DFT results

Formula; System; Functional; Remark; Result
Al(CH3)2Cl* → Al(CH3)Cl* + CH3* on CO-precovered (8.5 nm⁻²) Al/Ni-terminated NiAl(110); slab cell with a surface area of 0.94 nm²; RPBE//rev-vdW-DF2; "the barrier may be too high, as the path starts above the reactants' lowest state; the reactant is unbound in this method, so this means little"; activation energy from the adsorbed reactant 0.97 eV
fragmentation Ta(CO)3(a) → Ta(CO)2(a) + CO(a) on (10-11)-oriented ε-TaN with nitrogen termination; -; RPBE//rev-vdW-DF2; -; activation energy from the adsorbed reactant 0.44 eV
reaction Hf(CH3O)(MeCp)2(CH3)* → Hf(cyclo[C(CH2)CHCHCHCH])(CH3O)(MeCp)(CH3)* + H* on Hf/N-terminated HfN(100); -; rev-vdW-DF2; this method missed its lab check; "activation energy from the adsorbed reactant 1.14 eV; transition-state energy referenced to the vapour-phase reactant -1.13 eV"
HCO* → CH* + O* on the Si-terminated Mo5Si3(110) surface; -; rev-vdW-DF2; this method missed its lab check; activation energy from the adsorbed reactant 0.65 eV
the reaction Mo(CH2CHCH2)Cp(CO)2* → Mo(CH2CHCH2)(CO)2* + (Cp)* on Mo(321) precovered with 1.8 CH2CHCH2 per nm²; 1.67 nm² cell; rev-vdW-DF2; "this method missed its lab check on clean surfaces' barriers; the layer rearranges into a higher form than its reference, and a lower one may exist; an adsorbate's ring lies on the surface, and has nearly left its metal; the search may have missed a lower arrangement of the layer"; activation energy from the adsorbed reactant 0.64 eV
the reaction Ti(CH3)Cl3* → Ti(CH2)Cl3* + H* on Al-terminated Al3Ti(110) precovered with 3.6 CH3CH(CH2)CH3 per nm²; 1.4 nm² cell; r²SCAN+rVV10//rev-vdW-DF2; "the same calculation in rev-vdW-DF2 missed its lab check on clean surfaces' barriers; a lower path may have been missed"; "activation energy from the adsorbed reactant 1.44 eV; transition-state energy referenced to the vapour-phase reactant 0.89 eV"
*CH3N(C)CH2C(CH3)O → *CH3N(C)CH2C(CH2)O + *H over Ni(111); -; r²SCAN+rVV10//rev-vdW-DF2; the same calculation in rev-vdW-DF2 missed its lab check; activation energy from the adsorbed reactant 0.62 eV
reaction Rh(hfac)(CO)2* → Rh(CO)2* + hfac* on Rh(211) precovered with 5.6 Al per nm²; 1.78 nm² cell, hfac: hexafluoroacetylacetonate; r²SCAN+rVV10//rev-vdW-DF2; "the same calculation in rev-vdW-DF2 missed its lab check on clean surfaces' barriers; it may split as it lands; the slab's lower magnetic state isn't used; DFT didn't follow the whole path"; activation energy from the adsorbed reactant 2.04 eV
bond-breaking step that turns adsorbed Al(CH3)2F into adsorbed Al(CH3)2 plus fluorine adatom on Al/Ru-terminated RuAl(110); -; rev-vdW-DF2; this method missed its lab check; "activation energy from the adsorbed reactant 0.73 eV; transition-state energy referenced to the vapour-phase reactant -1.07 eV"
elementary step HCOOH* → HCOO* + H* on EtCp-covered Ru(10-15) (1.8 EtCp nm⁻²); slab cell with a surface area of 1.69 nm²; rev-vdW-DF2; "this method missed its lab check on clean surfaces' barriers; an adsorbed state may be short-lived"; activation energy from the adsorbed reactant 0.47 eV
CHNH* → CNH* + H* on the Al-terminated Ni2Al3(10-11) surface; -; RPBE//rev-vdW-DF2; -; activation energy from the adsorbed reactant 2.07 eV
fragmentation of adsorbed SiHCl3 into adsorbed SiCl3 and one hydrogen adatom on the Si-terminated (111) face of C54 TiSi2 precovered with chlorine at an areal density of 10.3 atoms/nm²; slab cell with a surface area of 1.36 nm²; optB88-vdW//rev-vdW-DF2; "the same calculation in rev-vdW-DF2 missed its lab check on clean surfaces' barriers; the surface itself rearranges; the layer rearranges into a lower form than its reference; the layer has a lower arrangement that the search missed; the barrier may be too high, as the path starts above the reactants' lowest state; counts from the reactant's rearranged layer; the top may be too high, as its layer is in a higher form than the reactant's; may include a further rebuilding of the surface; a lower path, on which other bonds change too, may exist"; activation energy from the adsorbed reactant 1.63 eV
the reaction AlClI3* → AlI3* + Cl* on Al/Cu-terminated θ-CuAl2(101); -; RPBE//rev-vdW-DF2; "the path may rise further; only an estimate, as no saddle converged; further bonds break past the saddle"; activation energy from the adsorbed reactant 0.38 eV
reaction Co(acac)2* → Co(acac)* + acac* on Si-terminated CoSi2(111) precovered with 4.7 I per nm²; 1.49 nm² cell, acac: acetylacetonate; r²SCAN+rVV10//rev-vdW-DF2; "the same calculation in rev-vdW-DF2 missed its lab check on clean surfaces' barriers; getting through the layer probably has a higher barrier; may be bound too weakly, as this method favours another spin; the top lies below the separated reactants or products"; "activation energy from the adsorbed reactant -0.23 eV; transition-state energy referenced to the vapour-phase reactant -1.05 eV"
dissociation of adsorbed Ir(CH2CHCH2)3 into adsorbed Ir(CH2CHCH2)2(CH2CCH2) and H on CO-precovered Ir(111) (5.6 CO per nm²); slab cell with a surface area of 1.61 nm²; RPBE//rev-vdW-DF2; "the barrier may be too low, as DFT didn't follow the whole path; the reactant is unbound in this method, so this means little"; activation energy from the adsorbed reactant 1.07 eV
Si3H8* → SiH3SiH2SiH2* + H* on Si-terminated tetragonal WSi2(112) with 14.5 preadsorbed Si atoms/nm²; slab cell with a surface area of 1.24 nm²; rev-vdW-DF2; "this method missed its lab check on clean surfaces' barriers; the surface itself rearranges; the layer rearranges into a lower form than its reference; an adsorbed state may be short-lived; the barrier may be far too high, as the path may not begin at the reactant's lowest pose; the search may have missed a lower arrangement of the layer"; activation energy from the adsorbed reactant 0.63 eV
CH3C(C)NCCHN* → CH3C(C)NC* + HCN* on I-precovered (2.2 nm⁻²) Al/Co-terminated CoAl(110); slab cell with a surface area of 0.91 nm²; r²SCAN+rVV10//rev-vdW-DF2; "the same calculation in rev-vdW-DF2 missed its lab check on clean surfaces' barriers; the barrier may be too high, as the path starts above the reactants' lowest state; the energy of spin polarization is rev-vdW-DF2's; the program warned about an electronic state; the slab's lower magnetic state isn't used"; "activation energy from the adsorbed reactant 1.52 eV; difference in gas-referenced transition-state energy between the covered and clean surfaces (covered − clean) 0.15 eV"
SiHF2(ads) → SiF2(ads) + H(ads) on clean Si-terminated ZrSi2(021), axes c < a < b; -; RPBE//rev-vdW-DF2; -; activation energy from the adsorbed reactant 0.72 eV
MoOCl4* dissociation into MoCl4* and O* on Si-terminated Mo3Si(110) with 17.7 preadsorbed Mo atoms per nm²; slab cell with a surface area of 1.35 nm²; r²SCAN+rVV10//rev-vdW-DF2; "the same calculation in rev-vdW-DF2 missed its lab check on clean surfaces' barriers; an adsorbed state may be short-lived; it may split as it lands; the saddle has no imaginary mode on a rigid slab; a reactant or product has no intact minimum"; activation energy from the adsorbed reactant 0.23 eV
CH2CCHCCH* → CH2CCHC* + CH* on the Sc/Si-terminated ScSi(010) surface (lattice parameters c < a < b); -; optB88-vdW//rev-vdW-DF2; the same calculation in rev-vdW-DF2 missed its lab check; "activation energy from the adsorbed reactant 1.11 eV; transition-state energy referenced to the vapour-phase reactant -2.51 eV"
reaction SiH2Cl2* → SiHCl2* + H* on Si-terminated MnP-type RhSi(011) (axes b < a < c) precovered with 4.4 CH2CHCH2 per nm²; slab cell with a surface area of 1.58 nm²; optB88-vdW//rev-vdW-DF2; "the same calculation in rev-vdW-DF2 missed its lab check on clean surfaces' barriers; the layer rearranges into a higher form than its reference, and a lower one may exist; DFT didn't follow the whole path"; "activation energy from the adsorbed reactant 1.38 eV; reverse activation energy relative to the separately adsorbed products 1.50 eV; transition-state energy referenced to the vapour-phase reactant 0.88 eV; difference in gas-referenced transition-state energy between the covered and clean surfaces (covered − clean) 1.36 eV"
reaction Al(hfac)I2* → Al(hfac)I* + I* on Al/Cu-terminated η2-CuAl(001) (axes b < c < a); hfac: hexafluoroacetylacetonate; RPBE//rev-vdW-DF2; -; "activation energy from the adsorbed reactant 0.01 eV; transition-state energy referenced to the vapour-phase reactant -0.78 eV"
the reaction Nb(CH3)* → Nb* + CH3* on Si-terminated NbSi2(10-12) precovered with 9.8 Si per nm²; 1.53 nm² cell; rev-vdW-DF2; "this method missed its lab check on clean surfaces' barriers; the surface itself rearranges"; "activation energy from the adsorbed reactant 0.51 eV; reverse activation energy relative to the separately adsorbed products 1.38 eV"
the reaction Si2Cl6* → SiCl2SiCl3* + Cl* on Si-terminated PtSi(011) (axes b < a < c) precovered with 15.8 Si per nm²; 1.58 nm² cell; RPBE//rev-vdW-DF2; "the search may have missed a lower arrangement of the layer; DFT didn't follow the whole path; the reactant is unbound in this method, so this means little"; activation energy from the adsorbed reactant 0.81 eV
*CF4 → *CF3 + *F over W(110); -; optB88-vdW//rev-vdW-DF2; the same calculation in rev-vdW-DF2 missed its lab check; "activation energy from the adsorbed reactant 1.12 eV; transition-state energy referenced to the vapour-phase reactant 0.92 eV"
reaction Ni(CH2CHCH2)(Cp)* → Ni(CH2CHCH)(Cp)* + H* on Ni-terminated δ-Ni2Si(100) (axes b < a < c) precovered with 7.6 H per nm²; slab cell with a surface area of 1.05 nm²; optB88-vdW//rev-vdW-DF2; "the same calculation in rev-vdW-DF2 missed its lab check on clean surfaces' barriers; the layer rearranges into a higher form than its reference, and a lower one may exist; an adsorbate's ring lies on the surface, and has nearly left its metal; the barrier may be too high, as the path starts above the reactants' lowest state"; activation energy from the adsorbed reactant 1.07 eV
CHNH* dissociation to HCN* + H* on the (110) face of Al-terminated D0₂₃ (ZrAl3-type) ZrAl3; -; RPBE//rev-vdW-DF2; -; activation energy from the adsorbed reactant 1.28 eV
reaction Sc(MeCp)3* → Sc(cyclo[C(CH2)CHCHCHCH])(MeCp)2* + H* on Al/Sc-terminated Al3Sc(111) precovered with 2.5 CH3CH(CH2)CH3 per nm²; slab cell with a surface area of 2.03 nm²; r²SCAN+rVV10//rev-vdW-DF2; "the same calculation in rev-vdW-DF2 missed its lab check on clean surfaces' barriers; the surface itself rearranges; the layer rearranges into a higher form than its reference, and a lower one may exist"; "activation energy from the adsorbed reactant 1.44 eV; difference in gas-referenced transition-state energy between the covered and clean surfaces (covered − clean) 0.22 eV"
reaction Al(N(CH3)2)2(EtCp)* → Al(N(CH3)2)(EtCp)* + N(CH3)2* on Al/Ir-terminated IrAl(110); -; RPBE//rev-vdW-DF2; an adsorbate's ring lies on the surface, and has nearly left its metal; activation energy from the adsorbed reactant 1.06 eV
reaction Mo((CH3)3CN)2(NH2)* → Mo((CH3)3CN)(NH2)* + (CH3)3CN* on Mo/N-terminated β-Mo2N(001); -; r²SCAN+rVV10//rev-vdW-DF2; "the same calculation in rev-vdW-DF2 missed its lab check; the program warned about an electronic state; only an estimate, as no saddle converged"; activation energy from the adsorbed reactant 0.87 eV
H-elimination step cyclo[C(O)CH2CH2CHCHCH2CH2CH]* → cyclo[C(O)CH2CH2CCHCH2CH2CH]* + H* on an Pt(111) slab; -; RPBE//rev-vdW-DF2; -; activation energy from the adsorbed reactant 0.84 eV
the reaction cyclo[CH(SiI3)CHCHCHCH]* → (Cp)* + SiI3* on Si-terminated HfSi(210) (axes b < c < a); -; RPBE//rev-vdW-DF2; "it probably has a faster way to split; further bonds break past the saddle"; "activation energy from the adsorbed reactant 0.61 eV; transition-state energy referenced to the vapour-phase reactant -0.01 eV"